Computed values

## non-crystalline InGaZnO4, In atom (bonded to 6 O; 2.49 Å from the defect) at interstitial H (charge +1; as a hydroxyl; nearest metals Ga at 2.3 Å, In at 2.5 Å, Zn at 2.5 Å, In at 2.8 Å and In at 3.4 Å)
r2SCAN meta-GGA results
remark: such values missed their lab check, which had only other elements; a learned potential made the glass; includes a lasting rearrangement of the glass; the sign means little, as η is near 1
¹¹⁵In quadrupole coupling C_Q (eQV_zz/h): 239 MHz
electric-field-gradient (EFG) asymmetry η: 0.92

## CH3CH2OH(ads) → CH3CH2O(ads) + H(ads) on Ru(0001) with 0.6 nm⁻² of preadsorbed para-cymene, 1.59 nm² cell, cymene: p-cymene
optB88-vdW//rev-vdW-DF2 results
remark: the same calculation in rev-vdW-DF2 missed its lab check on clean surfaces' barriers
forward activation barrier from the adsorbed reactant: 0.56 eV
reverse barrier referenced to the products adsorbed separately: 1.21 eV